formula & system & method & remark & result \\
\hline
zinc-blende gallium monoarsenide & Si-for-As substitution neighboring an O-for-As substitution (Si_As–O_As), charge 0, Cs symmetry, local vibrational mode: the 2nd highest of 6 & PBEsol at r²SCAN's lattice & - & harmonic mode frequency ω (64-site supercell, Brillouin zone sampled at one point) 385 cm⁻¹ \\
rutile GeO2 (P42/mnm) with Cl on 3.12% of the O sites (2.2×10²¹ cm⁻³) & periodic array of neutral dopants, at the undoped r2SCAN lattice, no spin-orbit coupling & LAK on r²SCAN geometries & not checked against measurements & rms electron–defect scattering matrix element of the dopant multiplied by supercell volume Ω, for q = 0.90 Å⁻¹ at 1.89 eV from the conduction band edge 53 eV Å³ \\